With r2SCAN, we obtain for Ru$_2$GeSi (No. 123) a field gradient Vzz (Ru) of 0.51 ×10²¹ V/m², a field gradient's asymmetry (Ru) of 0.00, a quadrupole coupling size (Ru) of 5.68 MHz, a highest NQR line (Ru) of 1.70 MHz, a field gradient Vzz (Ge) of 0.77 ×10²¹ V/m² and a field gradient's asymmetry (Ge) of 0.00.
With r2SCAN, we obtain for Sc$_4$Ir$_5$Al (No. 123) a field gradient Vzz (Al) of -0.90 ×10²¹ V/m², a field gradient's asymmetry (Al) of 0.00, a quadrupole coupling size (Al) of 3.19 MHz and a highest NQR line (Al) of 0.958 MHz.
With r2SCAN+rVV10, we obtain for Ga$_2$SnCl$_8$ (No. 12) a field gradient Vzz (Ga) of -4.88 ×10²¹ V/m², a field gradient's asymmetry (Ga) of 0.09, a quadrupole coupling size (Ga) of 20.2 MHz, a highest NQR line (Ga) of 10.1 MHz, a field gradient Vzz (Sn) of -5.02 ×10²¹ V/m² and a field gradient's asymmetry (Sn) of 0.83.
Calculations on PdAu2Te6 (P-31m) with r2SCAN+rVV10 yield a field gradient Vzz (Pd) of 1.40 ×10²¹ V/m², a field gradient's asymmetry (Pd) of 0.00, a quadrupole coupling size (Pd) of 22.4 MHz, a highest NQR line (Pd) of 6.72 MHz, a field gradient Vzz (Te) of -10.4 ×10²¹ V/m² and a field gradient's asymmetry (Te) of 0.91.
With r2SCAN+rVV10, we obtain for C3H7CdNO6 (Pna21) a field gradient Vzz (N) of -0.82 ×10²¹ V/m², a field gradient's asymmetry (N) of 0.81, a quadrupole coupling size (N) of 0.404 MHz, a highest NQR line (N) of 0.385 MHz, a field gradient Vzz (Cd) of -3.22 ×10²¹ V/m² and a field gradient's asymmetry (Cd) of 0.64.
With r2SCAN+rVV10, we obtain for BaPd2SnBi (P21/m) a field gradient Vzz (Bi) of -51.3 ×10²¹ V/m², a field gradient's asymmetry (Bi) of 0.26, a quadrupole coupling size (Bi) of 523 MHz and a highest NQR line (Bi) of 86.8 MHz.
Calculations on Rb$_2$Sn$_2$BiP (No. 156) with r2SCAN+rVV10 yield a field gradient Vzz (Bi) of -12.1 ×10²¹ V/m², a field gradient's asymmetry (Bi) of 0.00, a quadrupole coupling size (Bi) of 124 MHz, a highest NQR line (Bi) of 20.6 MHz, a field gradient Vzz (P) of -6.23 ×10²¹ V/m² and a field gradient's asymmetry (P) of 0.00.
Calculations on Zr2Si (I4/mcm) with r2SCAN yield a field gradient Vzz (Zr) of 4.56 ×10²¹ V/m², a field gradient's asymmetry (Zr) of 0.05, a quadrupole coupling size (Zr) of 19.4 MHz, a highest NQR line (Zr) of 5.82 MHz, a field gradient Vzz (Si) of 4.74 ×10²¹ V/m² and a field gradient's asymmetry (Si) of 0.00.
Calculations on TlMgUCl$_6$ (No. 163) with r2SCAN+U yield a field gradient Vzz (Cl) of -4.58 ×10²¹ V/m², a field gradient's asymmetry (Cl) of 0.46, a quadrupole coupling size (Cl) of 9.06 MHz and a highest NQR line (Cl) of 4.69 MHz.
Calculations on Ag$_3$ScF$_6$ (No. 182) with r2SCAN yield a field gradient Vzz (Sc) of -1.76 ×10²¹ V/m², a field gradient's asymmetry (Sc) of 0.00, a quadrupole coupling size (Sc) of 9.37 MHz, a highest NQR line (Sc) of 2.01 MHz, a field gradient Vzz (F) of 3.44 ×10²¹ V/m² and a field gradient's asymmetry (F) of 0.81.
With r2SCAN, we obtain for Mg$_4$Pd$_3$Ga (No. 123) a field gradient Vzz (Ga) of -0.73 ×10²¹ V/m², a field gradient's asymmetry (Ga) of 0.00, a quadrupole coupling size (Ga) of 3.02 MHz and a highest NQR line (Ga) of 1.51 MHz.
With r2SCAN, we obtain for K$_2$FeP$_2$S$_6$ (No. 14) a field gradient Vzz (P) of -1.37 ×10²¹ V/m² and a field gradient's asymmetry (P) of 0.35.
Calculations on Zr$_3$Fe$_8$Ga (No. 156) with r2SCAN yield a field gradient Vzz (Ga) of -0.67 ×10²¹ V/m², a field gradient's asymmetry (Ga) of 0.00, a quadrupole coupling size (Ga) of 2.75 MHz and a highest NQR line (Ga) of 1.38 MHz.
Calculations on Pd$_2$RhSn (No. 119) with r2SCAN yield a field gradient Vzz (Rh) of -0.42 ×10²¹ V/m², a field gradient's asymmetry (Rh) of 0.00, a field gradient Vzz (Sn) of 0.12 ×10²¹ V/m² and a field gradient's asymmetry (Sn) of 0.00.
Calculations on NaZnCrCl$_6$ (No. 163) with r2SCAN+U yield a field gradient Vzz (Cl) of -11.2 ×10²¹ V/m², a field gradient's asymmetry (Cl) of 0.74, a quadrupole coupling size (Cl) of 22.2 MHz and a highest NQR line (Cl) of 12.1 MHz.
Calculations on Mn$_4$FeZnN$_2$ (No. 187) with r2SCAN yield a field gradient Vzz (N) of -0.85 ×10²¹ V/m², a field gradient's asymmetry (N) of 0.13, a quadrupole coupling size (N) of 0.418 MHz and a highest NQR line (N) of 0.327 MHz.
With r2SCAN, we obtain for TaW$_2$Si$_6$ (No. 21) a field gradient Vzz (Ta) of -9.47 ×10²¹ V/m², a field gradient's asymmetry (Ta) of 0.21, a quadrupole coupling size (Ta) of 726 MHz, a highest NQR line (Ta) of 155 MHz, a field gradient Vzz (W) of -7.92 ×10²¹ V/m² and a field gradient's asymmetry (W) of 0.42.
With r2SCAN+rVV10, we obtain for Ba$_2$TeCl$_2$ (No. 164) a field gradient Vzz (Ba) of 0.91 ×10²¹ V/m², a field gradient's asymmetry (Ba) of 0.00, a quadrupole coupling size (Ba) of 5.19 MHz, a highest NQR line (Ba) of 2.60 MHz, a field gradient Vzz (Te) of -0.93 ×10²¹ V/m² and a field gradient's asymmetry (Te) of 0.00.
Calculations on Cu$_2$CdTe$_3$O$_8$Cl$_2$ (No. 13) with r2SCAN+U+rVV10 yield a field gradient Vzz (Cl) of 6.01 ×10²¹ V/m², a field gradient's asymmetry (Cl) of 0.26, a quadrupole coupling size (Cl) of 11.9 MHz and a highest NQR line (Cl) of 6.00 MHz.
Calculations on Ca$_3$Au$_8$In (No. 160) with r2SCAN yield a field gradient Vzz (In) of 1.37 ×10²¹ V/m², a field gradient's asymmetry (In) of 0.00, a quadrupole coupling size (In) of 25.6 MHz and a highest NQR line (In) of 4.26 MHz.
With r2SCAN+U, we obtain for Ag2Ni2O5 (Fmmm) a field gradient Vzz (Ag) of 7.54 ×10²¹ V/m², a field gradient's asymmetry (Ag) of 0.03, a field gradient Vzz (Ni) of 3.67 ×10²¹ V/m², a field gradient's asymmetry (Ni) of 0.41, a quadrupole coupling size (Ni) of 14.4 MHz and a highest NQR line (Ni) of 7.39 MHz.
Calculations on LaFe2Al (Pmma) with r2SCAN yield a field gradient Vzz (La) of 0.75 ×10²¹ V/m², a field gradient's asymmetry (La) of 0.44, a quadrupole coupling size (La) of 3.73 MHz, a highest NQR line (La) of 0.784 MHz, a field gradient Vzz (Al) of 1.08 ×10²¹ V/m² and a field gradient's asymmetry (Al) of 0.42.
With r2SCAN, we obtain for B4 MgO a field gradient Vzz (Mg) of 0.68 ×10²¹ V/m², a field gradient's asymmetry (Mg) of 0.00, a quadrupole coupling size (Mg) of 3.28 MHz, a highest NQR line (Mg) of 0.985 MHz, a field gradient Vzz (O) of -0.196 ×10²¹ V/m² and a field gradient's asymmetry (O) of 0.00.
Calculations on SnClF (Pnma) with r2SCAN+rVV10 yield a field gradient Vzz (F) of -6.68 ×10²¹ V/m² and a field gradient's asymmetry (F) of 0.22.